First-principles data

monoclinic K6AtCl5 (C2/m) / r²SCAN+rVV10 / formation energy -2.1 eV/atom
tetragonal Co3Pd (I4/mmm) / r2SCAN / mean Bader basin volume (Co) 11.0 Å³ / mean Bader basin volume (Pd) 15.2 Å³
cubic WFe4Al (F-43m) / r2SCAN / interband ε2 (0.5 eV) 68 / interband ε2 (0.75 eV) 74 / interband ε2 (1 eV) 44 / interband ε2 (1.25 eV) 36 / interband ε2 (1.5 eV) 35 / interband ε2 (2 eV) 26
monoclinic Na2Nb3F9 (C2/m) / r2SCAN / nearest neighbours (Nb–F) 2.06 Å / nearest neighbours (Na–F) 2.26 Å
Ti4W2Al3C3 (C2/c) / r2SCAN / resistivity times mean free path along worst axis 57.1 ×10⁻¹⁶ Ω m²
monoclinic Ba2Ni5Ge4 (C2/m) / r2SCAN / permittivity at 633 nm (ε1) -1.2 / permittivity at 633 nm (ε2) 13
hexagonal LaRh2Cu3 (P6/mmm) / r2SCAN / interband ε2 (3 eV) 14 / interband ε2 (5 eV) 7.1
hexagonal ScHf2Zr3 (P-62m) / r2SCAN / elastic constant (C11) 163 GPa / elastic constant (C12) 53.4 GPa / elastic constant (C13) 57.8 GPa / elastic constant (C33) 168 GPa / elastic constant (C44) 47.7 GPa